{"compound": "O vacancy decorated with NH near the interface of amorphous HfO2 on amorphous In2O3", "system": "z = 2.4 Å into amorphous In2O3, with z = 0 at interface 1", "method": "r²SCAN", "remark": "one site in one model; the glass itself may hold the carrier; the passivant doesn't stay bonded at the defect; includes a wider rearrangement of the stack; its depth differs with its charge; the same calculation in HSE06 missed its lab check", "Et − Ev (+4/+3), a-In2O3 [eV]": 0.67, "Et − Ev (+3/+2), a-In2O3 [eV]": 0.77, "Et − Ev (+2/0), a-In2O3 [eV]": 1.04}